Simulation summary

Cs3Sr2Cl7 in I4/mmm was studied in r²SCAN+SOC, where its valence-band spin splitting equals 0.00 meV, its linear-in-k valence-band spin-splitting parameter equals 0.00 eV Å, its spin-splitting energy ΔE (CB) equals 0.00 meV and its conduction-band spin-splitting constant α equals 0.00 eV Å.

Tl2CdBr3Cl in Immm was studied in r²SCAN+SOC, where its valence-band spin splitting equals 0.00 meV, its linear-in-k valence-band spin-splitting parameter equals 0.00 eV Å, its spin-splitting energy ΔE (CB) equals 0.00 meV and its conduction-band spin-splitting constant α equals 0.00 eV Å.

NaHfAsSe in R3m was studied in r²SCAN+SOC, where its valence-band spin splitting equals 0.00 meV, its spin-splitting energy ΔE (CB) equals 27 meV and its conduction-band spin-splitting constant α equals 0.57 eV Å.

Within r²SCAN+SOC, Y2S2BrCl in Pmm2 is found to have a valence-band spin splitting of 0.00 meV and a spin-splitting energy ΔE (CB) of 0.00 meV.

C14H10Br2Cu2N4 in P2_1/c was studied in r²SCAN+SOC, where its valence-band spin splitting equals 0.00 meV, its linear-in-k valence-band spin-splitting parameter equals 0.00 eV Å, its spin-splitting energy ΔE (CB) equals 0.00 meV and its conduction-band spin-splitting constant α equals 0.00 eV Å.

Within r²SCAN+SOC, KNa2AsO4 in Pmn2_1 is found to have a valence-band spin splitting of 0.00 meV and a spin-splitting energy ΔE (CB) of 0.00 meV.

LaCuSnS3 in P2_1/m was studied in r²SCAN+SOC, where its valence-band spin splitting equals 0.00 meV, its linear-in-k valence-band spin-splitting parameter equals 0.00 eV Å, its spin-splitting energy ΔE (CB) equals 0.00 meV and its conduction-band spin-splitting constant α equals 0.00 eV Å.

Within r²SCAN+SOC, SrCa3N2I2 in P3m1 is found to have a valence-band spin splitting of 0.00 meV and a spin-splitting energy ΔE (CB) of 0.00 meV.

Rb2MgSnCl6 in Fm-3m was studied in r²SCAN+SOC, where its valence-band spin splitting equals 0.00 meV, its linear-in-k valence-band spin-splitting parameter equals 0.00 eV Å, its spin-splitting energy ΔE (CB) equals 0.00 meV and its conduction-band spin-splitting constant α equals 0.00 eV Å.

Na3Ta2NbN6 in C2/m was studied in r²SCAN+SOC, where its valence-band spin splitting equals 0.00 meV, its linear-in-k valence-band spin-splitting parameter equals 0.00 eV Å, its spin-splitting energy ΔE (CB) equals 0.00 meV and its conduction-band spin-splitting constant α equals 0.00 eV Å.

Within r²SCAN+SOC, RbTiSe3 in P-1 is found to have a valence-band spin splitting of 0.00 meV, a linear-in-k valence-band spin-splitting parameter of 0.00 eV Å, a spin-splitting energy ΔE (CB) of 0.00 meV and a conduction-band spin-splitting constant α of 0.00 eV Å.

Within r²SCAN+SOC, Sr3PdGa10O20 in C2/m is found to have a valence-band spin splitting of 0.00 meV, a linear-in-k valence-band spin-splitting parameter of 0.00 eV Å, a spin-splitting energy ΔE (CB) of 0.00 meV and a conduction-band spin-splitting constant α of 0.00 eV Å.

Cu(NH3)2Br in C2/c was studied in r²SCAN+SOC, where its valence-band spin splitting equals 0.00 meV, its linear-in-k valence-band spin-splitting parameter equals 0.00 eV Å, its spin-splitting energy ΔE (CB) equals 0.00 meV and its conduction-band spin-splitting constant α equals 0.00 eV Å.

Fr2LuInI6 in Fm-3m was studied in r²SCAN+SOC, where its valence-band spin splitting equals 0.00 meV, its linear-in-k valence-band spin-splitting parameter equals 0.00 eV Å, its spin-splitting energy ΔE (CB) equals 0.00 meV and its conduction-band spin-splitting constant α equals 0.00 eV Å.

Ba2YInSe5 in Cmc21 was studied in r²SCAN+SOC, where its valence-band spin splitting equals 1 meV, its linear-in-k valence-band spin-splitting parameter equals 0.13 eV Å, its spin-splitting energy ΔE (CB) equals 0.00 meV and its conduction-band spin-splitting constant α equals 0.14 eV Å.

K2AgMgBr5 in Cmc21 was studied in r²SCAN+SOC, where its valence-band spin splitting equals 4 meV, its linear-in-k valence-band spin-splitting parameter equals 0.09 eV Å and its spin-splitting energy ΔE (CB) equals 0.00 meV.

Within r²SCAN+SOC, NaC3H2O3N3·H2O in P-1 is found to have a valence-band spin splitting of 0.00 meV, a linear-in-k valence-band spin-splitting parameter of 0.00 eV Å, a spin-splitting energy ΔE (CB) of 0.00 meV and a conduction-band spin-splitting constant α of 0.00 eV Å.

Within r²SCAN+SOC, K2HgGeTe4 in I-42m is found to have a valence-band spin splitting of 0.00 meV, a spin-splitting energy ΔE (CB) of 7 meV and a conduction-band spin-splitting constant α of 0.34 eV Å.

Within r²SCAN+SOC, Rb2BiMoO4(PO4) in Ibca is found to have a valence-band spin splitting of 0.00 meV, a linear-in-k valence-band spin-splitting parameter of 0.00 eV Å, a spin-splitting energy ΔE (CB) of 0.00 meV and a conduction-band spin-splitting constant α of 0.00 eV Å.

Within r²SCAN+SOC, Fr2RbTlCl6 in Fm-3m is found to have a valence-band spin splitting of 0.00 meV, a linear-in-k valence-band spin-splitting parameter of 0.00 eV Å, a spin-splitting energy ΔE (CB) of 0.00 meV and a conduction-band spin-splitting constant α of 0.00 eV Å.

C2H3AgN4 in C2/c was studied in r²SCAN+SOC, where its valence-band spin splitting equals 0.00 meV, its linear-in-k valence-band spin-splitting parameter equals 0.00 eV Å, its spin-splitting energy ΔE (CB) equals 0.00 meV and its conduction-band spin-splitting constant α equals 0.00 eV Å.

Zr3Ni4Bi2Sb2 in I-42m was studied in r²SCAN+SOC, where its valence-band spin splitting equals 35 meV, its linear-in-k valence-band spin-splitting parameter equals 0.58 eV Å, its spin-splitting energy ΔE (CB) equals 0.00 meV and its conduction-band spin-splitting constant α equals 0.06 eV Å.

Within r²SCAN+SOC, MgZn2N2 in P-3m1 is found to have a valence-band spin splitting of 0.00 meV, a linear-in-k valence-band spin-splitting parameter of 0.00 eV Å, a spin-splitting energy ΔE (CB) of 0.00 meV and a conduction-band spin-splitting constant α of 0.00 eV Å.

Bi2(SeO4)(TeO3)2 in C2/c was studied in r²SCAN+SOC, where its valence-band spin splitting equals 0.00 meV, its linear-in-k valence-band spin-splitting parameter equals 0.00 eV Å, its spin-splitting energy ΔE (CB) equals 0.00 meV and its conduction-band spin-splitting constant α equals 0.00 eV Å.

Na2W2O7 in Cmc2_1 was studied in r²SCAN+SOC, where its valence-band spin splitting equals 0.00 meV, its spin-splitting energy ΔE (CB) equals 57 meV and its conduction-band spin-splitting constant α equals 0.42 eV Å.

C12H8Cl3NO2S in P-1 was studied in r²SCAN+SOC, where its valence-band spin splitting equals 0.00 meV, its linear-in-k valence-band spin-splitting parameter equals 0.00 eV Å, its spin-splitting energy ΔE (CB) equals 0.00 meV and its conduction-band spin-splitting constant α equals 0.00 eV Å.

Within r²SCAN+SOC, KAsF6 in R-3m is found to have a valence-band spin splitting of 0.00 meV, a linear-in-k valence-band spin-splitting parameter of 0.00 eV Å, a spin-splitting energy ΔE (CB) of 0.00 meV and a conduction-band spin-splitting constant α of 0.00 eV Å.

Bi2TeSI2 in Pm was studied in r²SCAN+SOC, where its valence-band spin splitting equals 160 meV, its linear-in-k valence-band spin-splitting parameter equals 1.2 eV Å, its spin-splitting energy ΔE (CB) equals 30 meV and its conduction-band spin-splitting constant α equals 0.99 eV Å.

Within r²SCAN+SOC, Cs6Ag2Br3Cl in C2/m is found to have a valence-band spin splitting of 0.00 meV, a linear-in-k valence-band spin-splitting parameter of 0.00 eV Å, a spin-splitting energy ΔE (CB) of 0.00 meV and a conduction-band spin-splitting constant α of 0.00 eV Å.

RbTaB2O6 in Pmn2_1 was studied in r²SCAN+SOC, where its valence-band spin splitting equals 0.00 meV, its linear-in-k valence-band spin-splitting parameter equals 0.07 eV Å, its spin-splitting energy ΔE (CB) equals 40 meV and its conduction-band spin-splitting constant α equals 0.29 eV Å.

KLiF2 in P4/nmm was studied in r²SCAN+SOC, where its valence-band spin splitting equals 0.00 meV, its linear-in-k valence-band spin-splitting parameter equals 0.00 eV Å, its spin-splitting energy ΔE (CB) equals 0.00 meV and its conduction-band spin-splitting constant α equals 0.00 eV Å.

C9H11AlN2 in C2/m was studied in r²SCAN+SOC, where its valence-band spin splitting equals 0.00 meV, its linear-in-k valence-band spin-splitting parameter equals 0.00 eV Å, its spin-splitting energy ΔE (CB) equals 0.00 meV and its conduction-band spin-splitting constant α equals 0.00 eV Å.